First-principles data

bare Cu(111) versus hydroxylated wurtzite ZnO(0001), with 5.6 bridging OH per nm², initial uptake of (cyclopentadienyl)tris(dimethylamido)hafnium with no inhibitor, precursor at 10 Pa
functional: transition-state theory on rev-vdW-DF2//r2SCAN+rVV10 (no better than guessing on published processes)
remark: this method missed its lab check on sticking probabilities; first steps on ideal surfaces, not a film's selectivity; this approach missed its lab check on selectivity; uptake on Cu(111) may be too high
log10 of the uptake rate on Cu(111) over that on ZnO (150 °C): -1.6
log10 of the uptake rate on Cu(111) over that on ZnO (250 °C): -2.5
log10 of the uptake rate on Cu(111) over that on ZnO (350 °C): -3.1